According to GW (G0W0@PBE), rock-salt barium selenide (at 2 GPa) has a theoretical smallest valence-to-conduction band gap at the same k-point of 3.180 eV. Measurements on BaSe (NaCl type, Fm-3m) at ambient pressure find a smallest direct gap of 3.66 eV (single crystal, 2 K, direct gap at X point).

According to AM05, RbLaO2 (R-3m) (at 7.5 GPa) has a theoretical smallest valence-to-conduction band gap at the same k-point of 3.210 eV.